Computed values

Calculations on InTlCl2 (Amm2, orthorhombic) with r2SCAN+rVV10 yield an electron density-of-states effective mass of 0.71 m_0, a m*e along the lightest axis of 0.34 m_0, a m*e along the heaviest axis of 0.43 m_0, an interband spacing to the next-higher band at the electron band edge of 1.29 eV, a hole density-of-states effective mass of 0.96 m_0 and a hole effective mass in the lightest direction of 0.25 m_0. Calculations on Sc2O2ICl (P4mm, tetragonal) with r2SCAN+D4 yield an electron density-of-states effective mass of 9.20 m_0, a closest approach in energy of the next band to the lowest conduction band in the vicinity of the CBM of 0.01 eV, a m*e along the lightest axis of 3.19 m_0, a m*e along the heaviest axis of 4.52 m_0, an interband spacing to the next-higher band at the electron band edge of 0.10 eV and a hole density-of-states effective mass of 3.34 m_0. With DFT (r2SCAN), we obtain for Ag3P16I3 (Pmn2_1, orthorhombic) an electron density-of-states effective mass of 0.36 m_0, a m*e along the lightest axis of 0.14 m_0, a m*e along the heaviest axis of 0.92 m_0, an interband spacing to the next-higher band at the electron band edge of 0.42 eV, a hole density-of-states effective mass of 1.06 m_0 and a hole effective mass in the lightest direction of 0.13 m_0. With r2SCAN+D4, we obtain for GaTeI (Pnnm) an electron density-of-states effective mass of 0.98 m_0, a closest approach in energy of the next band to the lowest conduction band in the vicinity of the CBM of 0.00 eV, a m*e along the lightest axis of 0.23 m_0, a m*e along the heaviest axis of 1.35 m_0, an interband spacing to the next-higher band at the electron band edge of 0.12 eV and a hole density-of-states effective mass of 2.29 m_0. Calculations on paraelectric TaLiO3 with r2SCAN+rVV10 yield an electron density-of-states effective mass of 2.734 m_0, a m*e along the lightest axis of 0.52 m_0, a m*e along the heaviest axis of 0.81 m_0, an interband spacing to the next-higher band at the electron band edge of 0.98 eV, a hole density-of-states effective mass of 7.891 m_0 and a hole effective mass in the lightest direction of 1.88 m_0. Calculations on In2LaI5 (P2_1/m, monoclinic) with r2SCAN+rVV10 yield an electron density-of-states effective mass of 3.77 m_0, a m*e along the lightest axis of 2.79 m_0, an interband spacing to the next-higher band at the electron band edge of 0.17 eV, a hole density-of-states effective mass of 1.54 m_0, a hole effective mass in the lightest direction of 0.33 m_0 and a splitting between the top two valence bands at the VBM of 0.18 eV. With r2SCAN+rVV10, we obtain for Sn3ZnCuP5 (C2, monoclinic) an electron density-of-states effective mass of 0.07 m_0, a m*e along the lightest axis of 0.07 m_0, a m*e along the heaviest axis of 0.09 m_0, an interband spacing to the next-higher band at the electron band edge of 0.44 eV, a hole density-of-states effective mass of 0.58 m_0 and a hole effective mass in the lightest direction of 0.15 m_0. With r2SCAN+rVV10, we obtain for Ba2H2BrF (P3m1, trigonal) an electron density-of-states effective mass of 1.69 m_0, a m*e along the lightest axis of 0.76 m_0, a m*e along the heaviest axis of 2.66 m_0, an interband spacing to the next-higher band at the electron band edge of 0.45 eV, a hole density-of-states effective mass of 1.97 m_0 and a hole effective mass in the lightest direction of 0.88 m_0. With r2SCAN+rVV10, we obtain for BiBr2Cl (Pnma, orthorhombic) an electron density-of-states effective mass of 1.64 m_0, a m*e along the lightest axis of 0.41 m_0, a m*e along the heaviest axis of 1.28 m_0, an interband spacing to the next-higher band at the electron band edge of 0.15 eV, a hole density-of-states effective mass of 2.99 m_0 and a hole effective mass in the lightest direction of 1.58 m_0. Calculations on GaAg2Se2I (I-4m2, tetragonal) with r2SCAN+rVV10 yield an electron density-of-states effective mass of 0.11 m_0, a m*e along the lightest axis of 0.10 m_0, a m*e along the heaviest axis of 0.18 m_0, an interband spacing to the next-higher band at the electron band edge of 1.86 eV, a hole density-of-states effective mass of 1.65 m_0 and a hole effective mass in the lightest direction of 0.69 m_0. With r2SCAN+rVV10, we obtain for Cu2SrO2 (I4_1/amd, tetragonal) an electron density-of-states effective mass of 0.34 m_0, a m*e along the lightest axis of 0.31 m_0, a m*e along the heaviest axis of 0.48 m_0, an interband spacing to the next-higher band at the electron band edge of 0.14 eV, a hole density-of-states effective mass of 3.24 m_0 and a hole effective mass in the lightest direction of 1.29 m_0. With DFT (r2SCAN), we obtain for MgSb2O4 (P4_2/mbc, tetragonal) an electron density-of-states effective mass of 1.88 m_0, a m*e along the lightest axis of 0.42 m_0, a m*e along the heaviest axis of 3.61 m_0, an interband spacing to the next-higher band at the electron band edge of 0.42 eV, a hole density-of-states effective mass of 4.56 m_0 and a hole effective mass in the lightest direction of 1.87 m_0. With DFT (r2SCAN), we obtain for CrNaTe2 (P-3m1, trigonal) an electron density-of-states effective mass of 5.15 m_0, a m*e along the lightest axis of 0.61 m_0, a m*e along the heaviest axis of 36.77 m_0, an interband spacing to the next-higher band at the electron band edge of 0.56 eV, a hole density-of-states effective mass of 1.99 m_0 and a hole effective mass in the lightest direction of 0.56 m_0. With r2SCAN+rVV10, we obtain for SnPbK2Sb2 (P3m1, trigonal) an electron density-of-states effective mass of 0.30 m_0, a m*e along the lightest axis of 0.17 m_0, a m*e along the heaviest axis of 0.35 m_0, an interband spacing to the next-higher band at the electron band edge of 0.47 eV, a hole density-of-states effective mass of 0.99 m_0 and a hole effective mass in the lightest direction of 0.17 m_0. Calculations on CaHgO2 (R-3m) with DFT (r2SCAN) yield an electron density-of-states effective mass of 0.76 m_0, a m*e along the lightest axis of 0.33 m_0, a m*e along the heaviest axis of 1.14 m_0, an interband spacing to the next-higher band at the electron band edge of 3.90 eV, a hole density-of-states effective mass of 2.80 m_0 and a hole effective mass in the lightest direction of 0.91 m_0. Calculations on CuK2SbCl6 (Fm-3m, cubic) with r2SCAN+rVV10 yield an electron density-of-states effective mass of 0.95 m_0, a m*e along the lightest axis of 0.38 m_0, a m*e along the heaviest axis of 0.38 m_0, an interband spacing to the next-higher band at the electron band edge of 2.24 eV, a hole density-of-states effective mass of 1.10 m_0 and a hole effective mass in the lightest direction of 0.42 m_0. Calculations on YLiI4 (P2/m, monoclinic) with r2SCAN+rVV10 yield an electron density-of-states effective mass of 1.68 m_0, a m*e along the lightest axis of 0.37 m_0, a m*e along the heaviest axis of 26.65 m_0, an interband spacing to the next-higher band at the electron band edge of 1.44 eV, a hole density-of-states effective mass of 2.62 m_0 and a hole effective mass in the lightest direction of 0.63 m_0. Calculations on Sr2GaSbO6 (I4/m) with DFT (r2SCAN) yield an electron density-of-states effective mass of 0.30 m_0, a m*e along the lightest axis of 0.28 m_0, a m*e along the heaviest axis of 0.32 m_0, an interband spacing to the next-higher band at the electron band edge of 3.95 eV, a hole density-of-states effective mass of 6.80 m_0 and a hole effective mass in the lightest direction of 1.05 m_0. With DFT (r2SCAN), we obtain for Cd2MgTeO6 (R3, rhombohedral) an electron density-of-states effective mass of 0.27 m_0, a m*e along the lightest axis of 0.27 m_0, a m*e along the heaviest axis of 0.28 m_0, an interband spacing to the next-higher band at the electron band edge of 3.06 eV, a hole density-of-states effective mass of 3.87 m_0 and a hole effective mass in the lightest direction of 2.29 m_0. Calculations on Zn2P2S6 (C2/m, monoclinic) with r2SCAN+D4 yield an electron density-of-states effective mass of 0.38 m_0, a closest approach in energy of the next band to the lowest conduction band in the vicinity of the CBM of 1.15 eV, a m*e along the lightest axis of 0.26 m_0, a m*e along the heaviest axis of 0.89 m_0, an interband spacing to the next-higher band at the electron band edge of 1.26 eV and a hole density-of-states effective mass of 1.74 m_0. With r2SCAN+rVV10, we obtain for TlOBr (Pmmn) an electron density-of-states effective mass of 0.21 m_0, a m*e along the lightest axis of 0.18 m_0, a m*e along the heaviest axis of 0.24 m_0, an interband spacing to the next-higher band at the electron band edge of 2.44 eV, a hole density-of-states effective mass of 4.87 m_0 and a hole effective mass in the lightest direction of 0.75 m_0. Calculations on 2H-MoTe2 (P63/mmc) with r2SCAN+D4 yield an electron density-of-states effective mass of 1.97 m_0, a closest approach in energy of the next band to the lowest conduction band in the vicinity of the CBM of 0.40 eV, a m*e along the lightest axis of 0.58 m_0, a m*e along the heaviest axis of 0.59 m_0, an interband spacing to the next-higher band at the electron band edge of 0.66 eV and a hole density-of-states effective mass of 1.48 m_0. Calculations on In2IBr (P4/mmm, tetragonal) with r2SCAN+rVV10 yield an electron density-of-states effective mass of 0.37 m_0, a m*e along the lightest axis of 0.35 m_0, a m*e along the heaviest axis of 0.40 m_0, an interband spacing to the next-higher band at the electron band edge of 0.10 eV, a hole density-of-states effective mass of 0.28 m_0 and a hole effective mass in the lightest direction of 0.16 m_0. In experiments on SiO2 (amorphous), the electron mass is 0.5 m_e (film, tunnelling effective mass, thermally grown thin oxide, Fowler-Nordheim tunnelling). Calculations on stishovite (SiO2) with DFT (r2SCAN) yield an electron density-of-states effective mass of 0.45 m_0, a m*e along the lightest axis of 0.39 m_0, a m*e along the heaviest axis of 0.50 m_0, an interband spacing to the next-higher band at the electron band edge of 1.16 eV, a hole density-of-states effective mass of 1.30 m_0 and a hole effective mass in the lightest direction of 1.14 m_0. Calculations on BiLiO2 (C2/c, monoclinic) with DFT (r2SCAN) yield an electron density-of-states effective mass of 2.08 m_0, a m*e along the lightest axis of 0.25 m_0, a m*e along the heaviest axis of 24.83 m_0, an interband spacing to the next-higher band at the electron band edge of 0.07 eV, a hole density-of-states effective mass of 4.30 m_0 and a hole effective mass in the lightest direction of 1.46 m_0. With DFT (r2SCAN), we obtain for ZrMgN2 (R-3m, rhombohedral) an electron density-of-states effective mass of 1.01 m_0, a m*e along the lightest axis of 0.38 m_0, a m*e along the heaviest axis of 0.41 m_0, an interband spacing to the next-higher band at the electron band edge of 4.50 eV, a hole density-of-states effective mass of 2.92 m_0 and a hole effective mass in the lightest direction of 0.75 m_0. With r2SCAN+rVV10, we obtain for cubic CdO2 an electron density-of-states effective mass of 9.55 m_0, a m*e along the lightest axis of 2.41 m_0, a m*e along the heaviest axis of 2.41 m_0, an interband spacing to the next-higher band at the electron band edge of 1.63 eV, a hole density-of-states effective mass of 2.53 m_0 and a hole effective mass in the lightest direction of 1.21 m_0. With DFT (r2SCAN), we obtain for ZnIn2Se2S2 (C2) an electron density-of-states effective mass of 0.18 m_0, a m*e along the lightest axis of 0.16 m_0, a m*e along the heaviest axis of 0.22 m_0, an interband spacing to the next-higher band at the electron band edge of 1.47 eV, a valence-band density-of-states effective mass in r2SCAN of 0.91 m_0 and a hole effective mass in the lightest direction of 0.21 m_0. With DFT (r2SCAN), we obtain for CaI2 (P-3m1, trigonal) an electron density-of-states effective mass of 2.32 m_0, a m*e along the lightest axis of 0.56 m_0, a m*e along the heaviest axis of 3.06 m_0, an interband spacing to the next-higher band at the electron band edge of 1.89 eV, a hole density-of-states effective mass of 1.13 m_0 and a hole effective mass in the lightest direction of 0.43 m_0. With DFT (r2SCAN), we obtain for Li6Ca2CdO6 (R-3) an electron density-of-states effective mass of 0.58 m_0, a m*e along the lightest axis of 0.57 m_0, a m*e along the heaviest axis of 0.65 m_0, an interband spacing to the next-higher band at the electron band edge of 2.78 eV, a hole density-of-states effective mass of 15.12 m_0 and a hole effective mass in the lightest direction of 3.76 m_0. Calculations on V3Cd3RbO11 (P2_1/c, monoclinic) with DFT (r2SCAN) yield an electron density-of-states effective mass of 11.37 m_0, a m*e along the lightest axis of 9.52 m_0, a m*e along the heaviest axis of 41.53 m_0, an interband spacing to the next-higher band at the electron band edge of 0.00 eV, a hole density-of-states effective mass of 4.48 m_0 and a hole effective mass in the lightest direction of 2.50 m_0. With r2SCAN+rVV10, we obtain for CsSb2I5Cl2 (Fmm2, orthorhombic) an electron density-of-states effective mass of 0.79 m_0, a m*e along the lightest axis of 0.17 m_0, an interband spacing to the next-higher band at the electron band edge of 0.11 eV, a hole density-of-states effective mass of 0.70 m_0, a hole effective mass in the lightest direction of 0.17 m_0 and a splitting between the top two valence bands at the VBM of 0.20 eV.